Simulation summary

r²SCAN with spin–orbit coupling run on K2ZnCr2O8·2H2O (C2/c) finished: energy separation of the spin-split valence bands = 0.00 meV, valence-band spin-splitting coefficient α = 0.00 eV Å, conduction-band spin splitting = 0.00 meV, spin-splitting parameter α of the conduction band = 0.00 eV Å
r²SCAN with spin–orbit coupling run on CaHg2CdF8 (I-4m2) finished: energy separation of the spin-split valence bands = 0.00 meV, conduction-band spin splitting = 0.00 meV